rhombohedral In4Rh4Sc(0001) surface [R-3m, #166] by the study of adsorption in BEEF-vdW (on RPBE's structures) -> spread of the adsorption energy of H over BEEF-vdW's ensemble 0.12 eV, spread of the adsorption energy of CH3 over BEEF-vdW's ensemble 0.09 eV, spread of the adsorption energy of H less that of CH3 over BEEF-vdW's ensemble 0.07 eV
orthorhombic PtLaGeSi2(100) surface [Imm2, #44] by the study of adsorption in BEEF-vdW (on RPBE's structures) -> spread of the adsorption energy of H over BEEF-vdW's ensemble 0.09 eV, spread of the adsorption energy of CH3 over BEEF-vdW's ensemble 0.30 eV, spread of the adsorption energy of H less that of CH3 over BEEF-vdW's ensemble 0.28 eV